DFT results

Within r2SCAN, the (10$\bar{1}$) surface of double perovskite Sr$_{2}$GdSbO$_{6}$ (outermost layer O, subsurface O and O) is found to have an outer atoms move out from slab middle (O) of -0.38 Å. N on Te's site next to a vacancy of Te in ZnTe (F-43m) was studied in r2SCAN (remark: the host may rearrange around N_Te–v_Te(-1); N_Te–v_Te can rearrange into a lower defect), where its transition level above valence band (+1/-1) equals 1.00 eV.